Relaxed structures from a DFT study of these cases, among others:
- the reaction Sc(NMe2)2* + F* + HNMe2(g) → Sc(NMe2)3* + HF(g) at a top Sc atom (originally bonded to 5 F) on ScF3(100) at its fivefold site
- the reaction Sc(NMe2)3* → Sc vacancy + Sc(NMe2)3(g) at a top Sc atom (originally bonded to 5 F) on ScF3(100) at its fivefold site
- the reaction Sc* + 3 F* → Sc vacancy + ScF3(g) at a top Sc atom (originally bonded to 5 F) on ScF3(100) at its fivefold site
- the reaction Sc* + 3 F* + 3 HNMe2(g) → Sc vacancy + Sc(NMe2)3(g) + 3 HF(g) at a top Sc atom (originally bonded to 5 F) on ScF3(100) at its fivefold site
- the etch reaction ScF3(s) + 3 HNMe2(g) → Sc(NMe2)3(g) + 3 HF(g) of bulk ScF3 (Pm-3m)
- the reaction Sc(NMe2)2* + F* + Ga(NMe2)3(g) → Sc(NMe2)3* + GaF(NMe2)2(g) at a top Sc atom (originally bonded to 5 F) on ScF3(100) at its fivefold site
- the reaction Sc* + 3 F* + 3 Ga(NMe2)3(g) → Sc vacancy + Sc(NMe2)3(g) + 3 GaF(NMe2)2(g) at a top Sc atom (originally bonded to 5 F) on ScF3(100) at its fivefold site
- a top Sc atom (originally bonded to 5 F) carrying 2 NMe2 (the surface has 2 F fewer) on ScF3(100) at its fivefold site

They can include metastable forms and reference structures, such as a clean host or a free molecule. Learned potentials proposed many of the starting structures, and made any amorphous part.

A slab (C6F87H18N3Sc30), relaxed in r2SCAN+rVV10 with the first 35 atoms held:
144
Lattice="12.7155 0 0 0 12.7155 0 0 0 32.5" pbc="T T F"
F 8.837 1.39 6.002
F 1.21 3.934 6.002
F 6.298 6.477 6
F 11.379 9.02 6.001
F 3.749 11.561 6.002
Sc 8.912 1.263 7.825
Sc 1.282 3.806 7.824
Sc 6.368 6.349 7.822
Sc 11.455 8.892 7.823
Sc 3.825 11.435 7.824
F 10.866 0.598 7.906
F 0.639 1.844 7.917
F 3.237 3.141 7.907
F 5.725 4.387 7.915
F 8.323 5.684 7.906
F 10.812 6.931 7.918
F 0.694 8.227 7.903
F 3.183 9.474 7.919
F 5.78 10.771 7.904
F 8.268 12.017 7.918
F 4.487 0.663 8.087
F 6.963 1.904 8.101
F 9.573 3.205 8.089
F 12.049 4.447 8.099
F 1.943 5.748 8.091
F 4.419 6.989 8.096
F 7.029 8.292 8.088
F 9.506 9.533 8.1
F 12.117 10.835 8.087
F 1.877 12.076 8.102
Sc 0.005 0.001 8.293
Sc 5.091 2.544 8.293
Sc 10.177 5.087 8.293
Sc 2.548 7.63 8.292
Sc 7.634 10.173 8.293
F 8.985 1.167 10.009
F 1.357 3.714 10
F 6.47 6.251 9.966
F 11.553 8.796 9.97
F 3.976 11.324 9.978
F 12.635 0.138 10.208
F 4.883 2.696 10.182
F 9.997 5.244 10.202
F 2.456 7.761 10.209
F 7.511 10.255 10.212
F 6.941 1.863 11.767
F 12.052 4.445 11.781
F 1.924 12.033 11.798
Sc 6.385 6.34 11.909
F 4.461 6.961 11.949
Sc 11.468 8.892 11.919
Sc 3.831 11.439 11.922
Sc 8.923 1.249 12.046
Sc 1.251 3.822 11.969
F 9.529 9.456 11.966
F 12.061 10.815 12.049
F 4.407 0.657 12.059
F 9.586 3.174 12.07
F 5.762 4.433 12.1
F 1.906 5.741 12.089
F 6.971 8.255 12.061
F 10.867 0.664 12.238
F 0.703 1.896 12.244
Sc 5.085 2.545 12.174
F 3.187 3.248 12.175
Sc 10.208 5.078 12.248
F 10.875 6.981 12.15
F 0.667 8.302 12.245
F 3.248 9.535 12.18
F 8.393 12.005 12.158
F 8.281 5.733 12.275
Sc 2.575 7.629 12.258
Sc 7.653 10.15 12.259
F 5.752 10.859 12.272
Sc 0.045 12.704 12.256
H 7.32 3.217 13.583
H 6.401 0.645 13.677
F 0.75 4.078 13.977
F 6.2 6.333 13.987
F 11.325 8.971 13.991
F 3.681 11.602 14.031
F 0.638 12.401 14.122
N 8.348 1.422 14.208
F 5.158 2.551 14.188
F 10.381 5.052 14.223
F 2.757 7.624 14.212
F 7.72 9.985 14.229
C 7.186 0.551 14.433
C 7.959 2.828 14.38
H 8.844 3.449 14.396
H 7.504 12.232 14.42
F 2.837 2.953 14.812
F 11.054 0.356 14.974
H 7.416 2.986 15.318
H 6.723 0.744 15.413
Sc 1.288 3.796 15.856
Sc 6.375 6.283 15.884
Sc 11.479 8.813 15.89
Sc 3.788 11.483 15.938
Sc 4.379 2.743 16.014
F 2.1 5.63 16.014
F 0.654 8.206 16.032
F 0.624 1.887 16.072
F 8.196 5.503 16.059
F 7.071 8.099 16.126
F 5.709 10.935 16.142
Sc 12.652 12.676 16.075
Sc 9.471 1.005 16.246
F 10.074 2.966 16.209
F 5.419 4.474 16.173
F 10.918 6.938 16.2
F 3.234 9.609 16.186
F 12.15 10.677 16.244
F 8.789 11.766 16.24
F 4.305 0.749 16.299
Sc 2.607 7.6 16.322
Sc 10.267 4.979 16.364
F 4.591 7.025 16.353
F 9.621 9.288 16.368
Sc 7.69 10.081 16.35
F 12.277 4.517 16.51
F 1.95 12.072 16.519
F 2.876 3.298 17.198
H 7.68 3.435 17.294
H 6.188 2.455 17.497
N 11.266 0.459 17.649
N 8.01 1.394 17.665
C 7.276 2.587 17.844
H 11.866 2.48 17.9
H 10.495 11.221 17.992
F 9.928 5.058 18.168
F 2.424 7.62 18.15
F 7.469 9.944 18.171
H 6.409 0.144 18.271
C 7.457 0.378 18.538
C 11.588 1.618 18.5
C 10.896 12.067 18.548
H 8.014 12.164 18.5
H 7.156 2.881 18.898
H 10.72 1.907 19.105
H 11.755 11.72 19.141
H 12.412 1.393 19.191
H 10.13 12.389 19.262
H 7.442 0.714 19.586

A slab (C6F87H18N3Sc30), relaxed in r2SCAN+rVV10 with the first 35 atoms held:
144
Lattice="12.7155 0 0 0 12.7155 0 0 0 32.5" pbc="T T F"
F 8.837 1.39 6.002
F 1.21 3.934 6.002
F 6.298 6.477 6
F 11.379 9.02 6.001
F 3.749 11.561 6.002
Sc 8.912 1.263 7.825
Sc 1.282 3.806 7.824
Sc 6.368 6.349 7.822
Sc 11.455 8.892 7.823
Sc 3.825 11.435 7.824
F 10.866 0.598 7.906
F 0.639 1.844 7.917
F 3.237 3.141 7.907
F 5.725 4.387 7.915
F 8.323 5.684 7.906
F 10.812 6.931 7.918
F 0.694 8.227 7.903
F 3.183 9.474 7.919
F 5.78 10.771 7.904
F 8.268 12.017 7.918
F 4.487 0.663 8.087
F 6.963 1.904 8.101
F 9.573 3.205 8.089
F 12.049 4.447 8.099
F 1.943 5.748 8.091
F 4.419 6.989 8.096
F 7.029 8.292 8.088
F 9.506 9.533 8.1
F 12.117 10.835 8.087
F 1.877 12.076 8.102
Sc 0.005 0.001 8.293
Sc 5.091 2.544 8.293
Sc 10.177 5.087 8.293
Sc 2.548 7.63 8.292
Sc 7.634 10.173 8.293
F 9.023 1.431 9.927
F 1.34 3.678 10.021
F 6.41 6.33 10.002
F 11.502 8.739 9.978
F 3.89 11.351 9.98
F 12.646 0.109 10.224
F 5.059 2.712 10.203
F 10.134 5.133 10.211
F 2.542 7.793 10.211
F 7.358 9.949 10.19
F 8.655 11.879 10.917
Sc 8.886 0.994 11.822
Sc 11.455 8.808 11.93
Sc 3.873 11.467 11.925
F 4.436 0.703 12.016
F 7.026 1.82 12.007
Sc 1.304 3.785 12.013
F 1.936 5.732 11.962
Sc 6.45 6.49 11.952
F 12.111 10.737 11.993
F 1.937 12.038 12.041
F 9.512 3.028 12.08
F 12.06 4.343 12.077
F 8.293 5.72 12.083
F 4.502 7.003 12.115
F 9.584 9.547 12.101
Sc 5.17 2.593 12.206
F 3.258 3.221 12.231
F 5.805 4.5 12.213
Sc 10.149 4.941 12.244
F 10.847 6.892 12.179
F 0.672 8.257 12.194
F 7.05 8.37 12.2
F 3.276 9.55 12.239
Sc 7.784 10.474 12.159
F 5.822 10.999 12.161
F 10.805 0.56 12.309
F 0.686 1.844 12.278
Sc 2.585 7.62 12.257
Sc 0.018 12.647 12.28
F 8.182 12.325 13.17
F 1.257 4.031 14.006
F 11.444 8.866 14.025
F 3.856 11.613 14.025
F 6.477 6.323 14.093
F 5.331 2.402 14.22
F 9.928 5.053 14.215
F 2.633 7.491 14.221
F 7.676 10.027 14.199
F 0.052 12.315 14.236
H 8.983 2.45 14.286
H 10.754 2.379 14.41
C 9.822 2.118 14.918
H 9.768 1.027 14.999
F 2.759 2.306 15.02
F 12.096 4.401 15.709
F 0.262 1.772 15.835
Sc 11.459 8.691 15.928
Sc 3.839 11.313 15.903
Sc 4.407 2.485 15.979
Sc 1.248 3.617 16.002
Sc 6.361 6.067 15.972
F 0.608 8.066 16.142
F 3.192 9.467 16.056
Sc 7.601 9.839 16.145
F 5.662 10.557 16.147
H 7.63 2.647 16.21
N 9.747 2.757 16.224
F 5.574 4.194 16.202
F 1.927 5.53 16.209
F 4.533 6.756 16.246
F 9.542 9.249 16.165
Sc 10.217 4.831 16.266
Sc 2.56 7.445 16.325
F 2.025 11.945 16.309
Sc 0.002 12.493 16.337
F 4.52 0.528 16.431
F 10.79 6.891 16.383
F 8.175 5.426 16.46
F 6.982 7.935 16.503
F 12.095 10.51 16.463
F 10.894 0.357 16.813
C 8.483 2.374 16.856
H 8.434 1.289 17.023
F 3.123 3.364 17.151
F 7.982 11.118 17.411
Sc 11.368 2.185 17.827
H 8.364 2.871 17.821
F 0.436 3.326 17.807
H 2.103 1.491 18.077
F 10.714 4.34 18.076
F 2.63 7.696 18.149
N 0.292 0.437 18.297
C 1.598 0.841 18.788
H 11.448 11.848 18.893
H 9.188 0.163 18.951
H 2.243 12.683 18.979
C 12.429 12.184 19.234
H 0.364 11.303 19.351
N 10.38 1.803 19.49
H 1.522 1.398 19.733
C 9.395 0.804 19.81
H 8.44 1.258 20.126
H 12.291 12.628 20.227
H 11.481 3.371 20.358
H 9.723 0.156 20.64
C 10.717 2.632 20.624
H 9.847 3.195 20.999
H 11.108 2.038 21.465

A slab (C6F87H18N3Sc30), relaxed in r2SCAN+rVV10 with the first 35 atoms held:
144
Lattice="12.7155 0 0 0 12.7155 0 0 0 32.5" pbc="T T F"
F 8.837 1.39 6.002
F 1.21 3.934 6.002
F 6.298 6.477 6
F 11.379 9.02 6.001
F 3.749 11.561 6.002
Sc 8.912 1.263 7.825
Sc 1.282 3.806 7.824
Sc 6.368 6.349 7.822
Sc 11.455 8.892 7.823
Sc 3.825 11.435 7.824
F 10.866 0.598 7.906
F 0.639 1.844 7.917
F 3.237 3.141 7.907
F 5.725 4.387 7.915
F 8.323 5.684 7.906
F 10.812 6.931 7.918
F 0.694 8.227 7.903
F 3.183 9.474 7.919
F 5.78 10.771 7.904
F 8.268 12.017 7.918
F 4.487 0.663 8.087
F 6.963 1.904 8.101
F 9.573 3.205 8.089
F 12.049 4.447 8.099
F 1.943 5.748 8.091
F 4.419 6.989 8.096
F 7.029 8.292 8.088
F 9.506 9.533 8.1
F 12.117 10.835 8.087
F 1.877 12.076 8.102
Sc 0.005 0.001 8.293
Sc 5.091 2.544 8.293
Sc 10.177 5.087 8.293
Sc 2.548 7.63 8.292
Sc 7.634 10.173 8.293
F 9.042 1.174 9.974
F 1.337 3.716 9.989
F 6.454 6.277 9.992
F 11.512 8.753 9.967
F 3.962 11.32 9.971
F 12.562 0.19 10.195
F 4.992 2.709 10.184
F 10.018 5.181 10.213
F 2.484 7.75 10.209
F 7.542 10.257 10.223
F 12.049 4.473 11.813
F 1.938 12.127 11.797
Sc 8.926 1.258 11.898
F 7.008 1.933 11.851
Sc 11.461 8.89 11.922
F 12.11 10.804 11.909
Sc 3.828 11.443 11.921
F 4.523 0.628 11.996
Sc 1.248 3.818 11.964
Sc 6.385 6.352 11.951
F 4.489 7.037 12
F 9.546 9.554 11.989
F 3.153 3.101 12.119
F 9.553 3.137 12.142
F 5.701 4.457 12.148
F 1.98 5.709 12.064
F 8.247 12.106 12.126
F 0.607 1.91 12.215
Sc 5.087 2.546 12.19
F 8.27 5.684 12.237
F 10.797 6.996 12.226
F 0.639 8.227 12.203
F 7.044 8.257 12.16
F 3.162 9.566 12.171
Sc 0.03 12.697 12.235
F 10.783 0.592 12.323
Sc 10.198 5.07 12.299
Sc 2.57 7.629 12.273
Sc 7.652 10.175 12.31
F 5.725 10.779 12.262
H 8.166 1.731 13.935
F 0.812 4.062 13.952
F 6.288 6.316 14.026
F 11.414 9.108 13.963
F 3.73 11.66 13.999
F 0.49 12.361 14.093
F 5.332 2.423 14.155
F 2.722 7.647 14.218
F 10.279 4.878 14.251
F 7.844 10.272 14.27
H 6.957 0.519 14.382
H 8.675 0.082 14.48
C 7.958 0.888 14.663
F 3.161 3.576 14.726
F 11.058 0.667 15.403
H 7.18 3.194 15.522
Sc 1.425 3.887 15.834
F 0.885 1.933 15.905
Sc 6.482 6.416 15.936
F 11.065 6.946 15.881
Sc 11.547 8.867 15.871
Sc 3.925 11.572 15.916
N 8.095 1.358 15.987
Sc 4.524 2.877 15.963
F 7.159 8.246 16.032
Sc 0.064 0.033 16.136
F 8.27 5.575 16.146
F 2.133 5.748 16.143
F 0.736 8.337 16.109
F 3.393 9.683 16.128
F 5.864 11.12 16.115
F 4.325 0.864 16.192
F 12.15 10.762 16.201
C 7.324 2.47 16.338
F 5.485 4.62 16.303
F 4.675 7.149 16.321
F 12.388 4.547 16.448
Sc 10.364 5.03 16.41
Sc 2.69 7.712 16.36
F 9.677 9.232 16.373
Sc 7.838 10.232 16.439
F 2.072 12.087 16.458
H 6.299 2.152 16.738
F 10.2 3.073 16.757
F 9.127 11.714 16.8
F 2.958 3.241 17.14
Sc 9.786 1.002 17.168
H 7.733 3.003 17.199
N 11.951 0.381 18.013
H 12.445 2.441 18.121
F 10.211 5.603 18.15
F 2.58 7.796 18.187
F 7.355 9.959 18.186
H 11.265 11.146 18.455
C 12.435 1.552 18.756
N 9.022 1.428 18.973
C 11.727 11.997 18.957
H 8.092 12.249 19.059
H 0.733 1.398 19.153
H 9.762 3.377 19.266
H 12.664 11.657 19.421
C 8.167 0.462 19.629
H 11.776 1.769 19.604
H 7.142 0.849 19.767
C 9.127 2.636 19.755
H 11.052 12.315 19.761
H 8.14 3.103 19.92
H 8.536 0.198 20.634
H 9.543 2.446 20.759

A slab (C6F87H18N3Sc30), relaxed in r2SCAN+rVV10 with the first 35 atoms held:
144
Lattice="12.7155 0 0 0 12.7155 0 0 0 32.5" pbc="T T F"
F 8.837 1.39 6.002
F 1.21 3.934 6.002
F 6.298 6.477 6
F 11.379 9.02 6.001
F 3.749 11.561 6.002
Sc 8.912 1.263 7.825
Sc 1.282 3.806 7.824
Sc 6.368 6.349 7.822
Sc 11.455 8.892 7.823
Sc 3.825 11.435 7.824
F 10.866 0.598 7.906
F 0.639 1.844 7.917
F 3.237 3.141 7.907
F 5.725 4.387 7.915
F 8.323 5.684 7.906
F 10.812 6.931 7.918
F 0.694 8.227 7.903
F 3.183 9.474 7.919
F 5.78 10.771 7.904
F 8.268 12.017 7.918
F 4.487 0.663 8.087
F 6.963 1.904 8.101
F 9.573 3.205 8.089
F 12.049 4.447 8.099
F 1.943 5.748 8.091
F 4.419 6.989 8.096
F 7.029 8.292 8.088
F 9.506 9.533 8.1
F 12.117 10.835 8.087
F 1.877 12.076 8.102
Sc 0.005 0.001 8.293
Sc 5.091 2.544 8.293
Sc 10.177 5.087 8.293
Sc 2.548 7.63 8.292
Sc 7.634 10.173 8.293
F 9.01 1.085 9.984
F 1.332 3.678 9.971
F 6.428 6.233 10.008
F 11.557 8.779 9.965
F 3.849 11.35 9.99
F 12.544 0.144 10.216
F 5.123 2.659 10.209
F 10.001 5.217 10.188
F 2.455 7.781 10.2
F 7.596 10.425 10.197
F 12.04 4.413 11.791
F 9.532 9.567 11.796
Sc 8.913 1.243 11.887
Sc 1.262 3.816 11.944
F 6.987 8.3 11.936
Sc 11.429 8.899 11.917
F 1.865 12.059 11.947
F 4.436 0.659 11.992
F 7.044 1.893 12.018
F 9.533 3.142 12.021
F 1.878 5.733 11.977
Sc 6.364 6.36 12.003
F 4.431 6.966 12.008
F 12.039 10.826 12.043
Sc 3.815 11.442 11.973
F 3.197 3.204 12.074
F 10.818 6.981 12.15
F 5.748 10.848 12.085
F 0.651 1.889 12.209
F 5.747 4.433 12.249
Sc 10.188 5.074 12.204
F 8.283 5.693 12.233
F 0.621 8.304 12.21
F 3.211 9.529 12.203
Sc 7.641 10.167 12.241
Sc 5.088 2.541 12.253
Sc 2.538 7.626 12.253
Sc 0.002 12.709 12.264
F 10.778 0.666 12.358
F 8.285 12.122 12.383
F 0.912 4.015 13.952
F 6.371 6.548 14.004
F 11.222 8.97 13.983
F 3.621 11.631 14.001
F 8.166 9.783 14.109
F 5.5 2.205 14.168
F 10.434 4.889 14.15
F 2.532 7.491 14.191
F 0.083 12.548 14.247
H 9.386 2.09 14.324
H 8.029 3.213 14.61
F 3.115 3.001 14.727
F 5.903 10.678 14.749
C 8.646 2.44 15.077
H 8.014 1.58 15.331
F 5.363 4.494 15.649
Sc 1.517 3.673 15.821
F 8.269 5.425 15.931
Sc 11.347 8.852 15.903
Sc 4.292 11.253 15.863
F 0.937 1.732 15.984
Sc 4.687 2.605 15.983
Sc 6.334 6.267 16.048
F 3.372 9.477 15.966
Sc 7.472 10.153 15.996
H 10.932 1.563 16.094
F 0.526 8.202 16.073
F 4.585 0.564 16.16
N 9.344 2.96 16.244
Sc 10.337 4.873 16.181
F 2.009 5.577 16.157
F 10.809 6.935 16.168
F 12.184 10.676 16.154
F 8.156 11.86 16.24
F 12.27 4.207 16.34
F 4.476 6.984 16.269
Sc 2.538 7.596 16.304
F 7.018 8.162 16.299
Sc 0.506 12.465 16.268
F 9.523 9.438 16.438
F 2.358 11.849 16.492
C 10.178 1.902 16.826
H 9.584 1.027 17.114
F 6.325 2.643 17.138
F 3.083 3.14 17.126
F 5.755 10.658 17.141
H 10.715 2.259 17.706
Sc 7.918 3.787 17.835
F 12.46 0.1 17.893
F 9.724 4.868 18.061
N 6.582 5.578 18.075
F 2.401 7.732 18.135
H 4.72 4.572 18.238
H 8.243 6.879 18.328
C 5.346 5.261 18.805
C 7.349 6.559 18.865
H 4.749 6.163 18.992
H 6.743 7.448 19.082
H 6.172 2.022 19.501
N 8.109 2.85 19.564
H 5.566 4.8 19.777
H 7.669 6.135 19.827
H 10.068 3.477 20.002
C 7.073 2.001 20.117
H 7.403 0.953 20.184
H 9.72 1.796 20.443
C 9.298 2.811 20.392
H 6.792 2.318 21.133
H 9.078 3.12 21.424

A slab (C6F87H18N3Sc30), relaxed in r2SCAN+rVV10 with the first 35 atoms held:
144
Lattice="12.7155 0 0 0 12.7155 0 0 0 32.5" pbc="T T F"
F 8.837 1.39 6.002
F 1.21 3.934 6.002
F 6.298 6.477 6
F 11.379 9.02 6.001
F 3.749 11.561 6.002
Sc 8.912 1.263 7.825
Sc 1.282 3.806 7.824
Sc 6.368 6.349 7.822
Sc 11.455 8.892 7.823
Sc 3.825 11.435 7.824
F 10.866 0.598 7.906
F 0.639 1.844 7.917
F 3.237 3.141 7.907
F 5.725 4.387 7.915
F 8.323 5.684 7.906
F 10.812 6.931 7.918
F 0.694 8.227 7.903
F 3.183 9.474 7.919
F 5.78 10.771 7.904
F 8.268 12.017 7.918
F 4.487 0.663 8.087
F 6.963 1.904 8.101
F 9.573 3.205 8.089
F 12.049 4.447 8.099
F 1.943 5.748 8.091
F 4.419 6.989 8.096
F 7.029 8.292 8.088
F 9.506 9.533 8.1
F 12.117 10.835 8.087
F 1.877 12.076 8.102
Sc 0.005 0.001 8.293
Sc 5.091 2.544 8.293
Sc 10.177 5.087 8.293
Sc 2.548 7.63 8.292
Sc 7.634 10.173 8.293
F 9.073 1.227 9.949
F 1.337 3.694 9.985
F 6.404 6.175 9.999
F 11.55 8.787 9.959
F 3.856 11.349 9.98
F 12.566 0.137 10.222
F 5.121 2.659 10.209
F 10.002 5.2 10.193
F 2.451 7.759 10.209
F 7.582 10.332 10.206
F 6.797 8.351 11.731
Sc 8.93 1.241 11.847
F 12.017 4.369 11.824
Sc 11.431 8.899 11.903
F 9.534 9.539 11.886
Sc 3.844 11.449 11.945
F 4.379 0.691 11.969
Sc 1.26 3.822 11.954
F 1.81 5.759 12.048
Sc 6.357 6.406 11.982
F 4.383 6.893 12.034
F 12.01 10.839 12.05
F 1.871 12.022 12.003
F 8.426 12.069 11.987
F 7.041 1.83 12.056
F 9.475 3.175 12.083
F 3.22 3.282 12.116
F 10.884 6.963 12.132
F 5.773 10.93 12.147
F 0.709 1.873 12.212
Sc 5.102 2.555 12.245
F 5.817 4.418 12.236
Sc 10.172 5.085 12.207
F 8.299 5.803 12.232
F 0.636 8.361 12.208
F 3.248 9.531 12.188
Sc 2.536 7.641 12.269
Sc 7.64 10.144 12.323
Sc 0.009 12.709 12.266
F 10.81 0.733 12.379
F 7.931 8.812 13.901
F 0.874 3.972 13.968
F 6.292 6.473 14.011
F 11.237 8.922 13.982
F 3.726 11.62 13.997
F 5.447 2.157 14.17
F 10.376 4.928 14.175
F 2.499 7.593 14.231
F 7.677 11.189 14.218
F 0.049 12.507 14.257
H 9.418 1.991 14.359
H 8.057 3.12 14.589
F 2.995 2.783 14.745
F 5.461 9.771 14.743
C 8.659 2.354 15.082
H 8.005 1.504 15.323
F 5.192 4.385 15.647
Sc 7.357 9.746 15.56
Sc 1.447 3.595 15.825
Sc 4.286 11.092 15.802
F 8.151 5.284 15.94
Sc 11.274 8.812 15.885
F 0.806 1.682 16.04
Sc 4.596 2.458 15.975
Sc 6.203 6.112 16.024
F 1.961 5.503 16.107
F 0.429 8.141 16.095
F 4.568 0.427 16.161
H 10.902 1.48 16.158
Sc 10.26 4.829 16.191
F 10.652 6.942 16.235
F 9.379 9.553 16.185
F 12.095 10.628 16.169
N 9.319 2.885 16.267
F 12.194 4.18 16.346
F 4.392 6.922 16.29
Sc 2.452 7.516 16.343
F 3.288 9.433 16.291
Sc 0.477 12.397 16.267
F 6.977 7.971 16.385
F 2.336 11.795 16.371
F 6.12 10.913 16.758
C 10.146 1.842 16.875
F 6.286 2.547 17.082
F 3.01 3.052 17.128
H 9.548 0.975 17.189
H 10.675 2.212 17.754
Sc 7.834 3.722 17.819
F 12.48 12.683 17.932
F 9.627 4.83 18.065
N 6.459 5.469 18.072
H 4.607 4.436 18.195
F 2.245 7.503 18.173
H 8.115 6.76 18.402
C 5.218 5.124 18.78
C 7.198 6.44 18.898
H 4.606 6.015 18.972
H 6.625 1.279 19.149
H 6.588 7.331 19.096
N 7.971 2.839 19.584
H 5.433 4.648 19.745
H 7.47 6.007 19.87
C 7.224 1.661 19.978
H 7.894 0.852 20.306
H 9.372 4.189 20.387
C 8.797 3.308 20.678
H 6.543 1.872 20.817
H 9.51 2.537 21.006
H 8.189 3.575 21.557

A slab (C6F87H18N3Sc30), relaxed in r2SCAN+rVV10 with the first 35 atoms held:
144
Lattice="12.7155 0 0 0 12.7155 0 0 0 32.5" pbc="T T F"
F 8.837 1.39 6.002
F 1.21 3.934 6.002
F 6.298 6.477 6
F 11.379 9.02 6.001
F 3.749 11.561 6.002
Sc 8.912 1.263 7.825
Sc 1.282 3.806 7.824
Sc 6.368 6.349 7.822
Sc 11.455 8.892 7.823
Sc 3.825 11.435 7.824
F 10.866 0.598 7.906
F 0.639 1.844 7.917
F 3.237 3.141 7.907
F 5.725 4.387 7.915
F 8.323 5.684 7.906
F 10.812 6.931 7.918
F 0.694 8.227 7.903
F 3.183 9.474 7.919
F 5.78 10.771 7.904
F 8.268 12.017 7.918
F 4.487 0.663 8.087
F 6.963 1.904 8.101
F 9.573 3.205 8.089
F 12.049 4.447 8.099
F 1.943 5.748 8.091
F 4.419 6.989 8.096
F 7.029 8.292 8.088
F 9.506 9.533 8.1
F 12.117 10.835 8.087
F 1.877 12.076 8.102
Sc 0.005 0.001 8.293
Sc 5.091 2.544 8.293
Sc 10.177 5.087 8.293
Sc 2.548 7.63 8.292
Sc 7.634 10.173 8.293
F 8.974 1.068 9.963
F 1.355 3.676 9.969
F 6.438 6.247 10.029
F 11.457 8.816 10.003
F 3.826 11.35 9.976
F 12.596 0.145 10.217
F 5.114 2.649 10.214
F 9.983 5.264 10.177
F 2.542 7.756 10.198
F 7.634 10.396 10.207
F 12.025 4.366 11.734
Sc 8.897 1.273 11.86
F 9.456 3.177 11.886
Sc 1.249 3.814 11.942
Sc 3.794 11.437 11.932
F 4.355 0.666 11.993
F 7.002 1.843 12.049
F 1.85 5.736 11.997
Sc 6.379 6.356 12.028
F 4.444 6.925 12.03
F 6.961 8.323 12.004
Sc 11.457 8.891 12.014
F 11.983 10.863 12.016
F 3.207 3.26 12.097
F 0.686 8.339 12.081
F 9.496 9.518 12.117
F 5.734 10.911 12.077
F 1.852 12.012 12.086
F 0.7 1.871 12.192
Sc 10.196 5.072 12.184
F 10.868 6.945 12.168
F 3.261 9.521 12.199
Sc 7.622 10.197 12.235
Sc 12.686 0.001 12.274
F 10.775 0.743 12.309
Sc 5.068 2.539 12.258
F 5.792 4.41 12.279
F 8.302 5.736 12.254
Sc 2.553 7.613 12.259
F 8.33 12.125 12.337
F 0.843 3.996 13.939
F 6.39 6.541 14.04
F 11.523 8.887 13.987
F 3.806 11.529 14.024
F 10.386 4.629 14.084
H 9.277 2.046 14.191
F 5.391 2.143 14.184
F 2.589 7.504 14.194
F 7.385 10.272 14.208
F 12.647 12.635 14.251
H 7.93 3.168 14.516
F 2.976 2.848 14.729
C 8.537 2.374 14.959
H 7.886 1.514 15.172
F 5.217 4.464 15.625
F 9.442 9.308 15.656
Sc 1.408 3.613 15.816
H 10.793 1.422 15.909
F 8.189 5.308 15.902
F 10.755 6.734 15.856
Sc 3.861 11.318 15.935
Sc 4.56 2.582 15.987
F 0.766 1.718 16.061
N 9.241 2.838 16.136
Sc 10.272 4.789 16.113
F 2.003 5.493 16.114
Sc 6.284 6.157 16.072
F 0.59 8.063 16.094
Sc 11.381 8.699 16.086
F 3.139 9.5 16.081
F 12.087 10.669 16.074
F 4.498 7.022 16.212
Sc 7.636 9.896 16.168
F 4.352 0.548 16.26
F 12.196 4.146 16.339
Sc 2.51 7.493 16.331
F 5.658 10.619 16.295
Sc 0.138 12.486 16.319
F 7.038 8.027 16.5
F 2.037 11.904 16.533
C 10.059 1.753 16.674
H 9.465 0.877 16.964
F 6.249 2.561 17.05
F 2.979 3.116 17.131
F 8.146 11.225 17.323
H 10.624 2.074 17.549
Sc 7.878 3.647 17.788
F 10.981 8.69 17.885
F 12.122 0.123 17.954
F 9.683 4.696 17.998
N 6.525 5.426 18.077
H 4.626 4.477 18.195
F 2.561 7.548 18.17
H 8.234 6.657 18.414
C 5.277 5.117 18.791
C 7.326 6.336 18.924
H 4.709 6.027 19.02
H 6.748 7.229 19.191
N 8.081 2.604 19.446
H 6.075 1.962 19.478
H 5.478 4.603 19.74
H 10.107 3.056 19.783
H 7.624 5.846 19.86
H 7.244 0.735 19.987
C 7.012 1.81 20.02
H 9.665 1.373 20.125
C 9.318 2.415 20.179
H 6.835 2.076 21.072
H 9.194 2.663 21.244

A molecule (C6H18N3Sc), relaxed in r2SCAN+rVV10:
28
C6H18N3Sc
Sc -0.005 -0.008 -0.006
N -1.819 0.348 0.782
C -2.645 1.492 0.467
C -2.471 -0.512 1.746
H -2.138 2.16 -0.236
H -2.881 2.085 1.364
H -3.606 1.201 0.015
H -1.862 -1.395 1.958
H -3.446 -0.87 1.381
H -2.657 0.001 2.703
N 0.561 0.931 -1.691
C 1.93 1.069 -2.134
C -0.351 1.561 -2.62
H 2.219 2.125 -2.249
H 2.105 0.584 -3.108
H 2.622 0.622 -1.414
H -0.263 1.134 -3.631
H -0.169 2.643 -2.713
H -1.389 1.427 -2.302
N 1.252 -1.285 0.903
C 2.393 -1.899 0.261
C 1.142 -1.71 2.281
H 2.457 -1.604 -0.791
H 2.335 -2.998 0.287
H 3.344 -1.618 0.742
H 0.301 -1.218 2.777
H 2.048 -1.465 2.858
H 0.992 -2.798 2.371

A molecule (C6H18N3Sc), relaxed in r2SCAN+rVV10:
28
C6H18N3Sc
Sc -0.054 0.141 -0.057
N -0.105 0.711 1.867
C -0.958 0.351 2.974
C 0.918 1.649 2.281
H -1.703 -0.387 2.669
H -1.495 1.22 3.385
H -0.384 -0.088 3.805
H 1.547 1.943 1.432
H 0.486 2.574 2.695
H 1.584 1.232 3.053
N -1.597 -0.887 -0.827
C -2.869 -0.717 -0.155
C -1.713 -1.812 -1.929
H -2.785 0.007 0.665
H -3.245 -1.658 0.278
H -3.649 -0.341 -0.836
H -2.421 -1.459 -2.696
H -2.071 -2.799 -1.598
H -0.746 -1.963 -2.414
N 1.676 0.245 -1.071
C 1.588 0.049 -2.504
C 3.042 0.457 -0.659
H 0.546 -0.085 -2.818
H 2.148 -0.837 -2.842
H 1.983 0.912 -3.063
H 3.11 0.57 0.425
H 3.48 1.358 -1.119
H 3.689 -0.388 -0.942
